Within rev-vdW-DF2, the reaction Al(N(CH3)2)(dmap)* → Al(N(CH3)2)* + dmap* on Al-terminated θ-CuAl2(001) (dmap: 1-dimethylamino-2-propoxide) is found to have a Al-O distance in the transition state (breaking bond) of 2.92 Å, a magnitude of the transition state's imaginary frequency (rigid slab) of 87 cm-1, a net Bader charge on the adsorbate in the transition state of -1.30 e and a zero-point correction to the forward barrier of -0.06 eV.